crystal  symmetry  case  functional  remark  result
diamond (carbon)  -  Coᵢ defect, dopant-favourable growth limit, μ_Co − μ_Co(elemental) = 0 eV  r²SCAN with HSE06 band edges  a lower state may be missing; an unsure finite-size correction; not checked against measurements  E_form at the VBM (q = +2) 13.27 eV
zinc blende boron nitride  -  La(B) defect, best-case growth conditions for incorporation, μ_La = -2.55 eV and μ_B = -1.6 eV with the elemental standard states as zero  r²SCAN with HSE06 band edges  not converged with the cell's size; an unsure finite-size correction; not checked against measurements  E_form at the VBM (q = +2) 13.27 eV
rutile SnO2  P42/mnm  B on O's site, in the growth that favours it most, with chemical potentials relative to the elements of -2.24 eV for B and -2.81 eV for O  r²SCAN with HSE06 band edges  not checked against measurements  E_form at the VBM (q = +3) -4.51 eV
GeSi₃  P-4m2  Cd(Si) defect, ordered alloy, 2g site coordinated by 2 Si and 2 Ge (mean distance 2.38 Å), growth conditions minimizing the formation energy, μ_Cd = 0 eV and μ_Si = 0 eV referenced to the elemental phases  r²SCAN with HSE06 band edges  not checked against measurements  E_form at the VBM (q = -1) 2.76 eV; E_form at the VBM (q = -2) 3.58 eV; defect formation enthalpy with the Fermi energy at midgap 2.30 eV
rhombohedral barium titanate  R3m  Cl(O) defect, best-case growth conditions for incorporation, μ_Cl = -3.57 eV and μ_O = -4.86 eV with the elemental standard states as zero  r²SCAN with HSE06 band edges  not checked against measurements  E_form at the VBM (q = +1) -1.25 eV; defect formation enthalpy with the Fermi energy at midgap 0.73 eV
zinc blende aluminum arsenide  F-43m  Sc(Al) defect, best-case growth conditions for incorporation, μ_Sc = -3.19 eV and μ_Al = -1.25 eV with the elemental standard states as zero  r²SCAN with HSE06 band edges  not checked against measurements  E_form at the VBM (q = 0) 1.48 eV; defect formation enthalpy with the Fermi energy at midgap 1.48 eV
Al₇InN₈  Cm  Cr(In) defect, ordered alloy, chemical potentials vs. elemental references: -1.55 eV (Cr), 0 eV (In)  r²SCAN with HSE06 band edges  not checked against measurements  E_form at the VBM (q = +2) -2.40 eV; E_form at the VBM (q = +1) -1.81 eV; E_form at the VBM (q = 0) 1.09 eV; E_form at the VBM (q = -1) 4.95 eV; E_form at the VBM (q = -2) 9.88 eV; defect formation enthalpy with the Fermi energy at midgap 0.45 eV
alpha-Ga2O3  R-3c  interstitial F, in the growth that favours it most, with chemical potentials relative to the elements of -2.7 eV for F  r²SCAN with HSE06 band edges  a lower state may be missing; not checked against measurements  E_form at the VBM (q = +3) 0.02 eV; E_form at the VBM (q = +1) 1.82 eV; E_form at the VBM (q = -1) 6.53 eV; defect formation enthalpy with the Fermi energy at midgap 4.14 eV
sinoite (disilicon dinitride oxide)  -  Se(N) defect, best-case growth conditions for incorporation, μ_Se = -0.77 eV and μ_N = -2.3 eV with the elemental standard states as zero  r²SCAN with HSE06 band edges  not converged with the cell's size; an unsure finite-size correction; not checked against measurements  E_form at the VBM (q = -3) 20.39 eV; E_form at the VBM (q = -4) 27.90 eV
zircon-type hafnium silicate  -  Ruᵢ defect, dopant-favourable growth limit, μ_Ru − μ_Ru(elemental) = 0 eV  r²SCAN with HSE06 band edges  a lower state may be missing; not checked against measurements  E_form at the VBM (q = -4) 30.16 eV; defect formation enthalpy with the Fermi energy at midgap 5.99 eV
zinc blende ZnSe  F-43m  Moᵢ defect, dopant-favourable growth limit, μ_Mo − μ_Mo(elemental) = 0 eV  r²SCAN with HSE06 band edges  a lower state may be missing; an unsure finite-size correction; not checked against measurements  E_form at the VBM (q = +3) 0.85 eV
zinc-blende GaAs  F-43m  In on Ga's site, in the growth that favours it most, with chemical potentials relative to the elements of 0 eV for In and -0.13 eV for Ga  r²SCAN with HSE06 band edges  not checked against measurements  E_form at the VBM (q = 0) 0.19 eV; defect formation enthalpy with the Fermi energy at midgap 0.19 eV
germanium-I  -  Mgᵢ defect, dopant-favourable growth limit, μ_Mg − μ_Mg(elemental) = -0.53 eV  r²SCAN with HSE06 band edges  an unsure finite-size correction; a lower state may be missing; not checked against measurements  E_form at the VBM (q = +2) 1.66 eV; defect formation enthalpy with the Fermi energy at midgap 2.42 eV
zinc blende cadmium sulfide  -  Zn(Cd) defect, best-case growth conditions for incorporation, μ_Zn = -1.97 eV and μ_Cd = -1.61 eV with the elemental standard states as zero  r²SCAN with HSE06 band edges  not checked against measurements  E_form at the VBM (q = +2) 0.65 eV; E_form at the VBM (q = 0) 0.13 eV; defect formation enthalpy with the Fermi energy at midgap 0.13 eV
Al₇BN₈  Cm  Ta(B) defect, ordered alloy, elemental reference states for all atomic chemical potentials  HSE  a hybrid suits this metal reservoir poorly; not checked against measurements  E_form at the VBM (q = -2) 10.81 eV
LiNbO3-type lithium tantalate  -  Mo(Li) defect, μi = μi(pure element) for every species  HSE  an unsure finite-size correction; a hybrid suits this metal reservoir poorly; not checked against measurements  E_form at the VBM (q = +5) -12.51 eV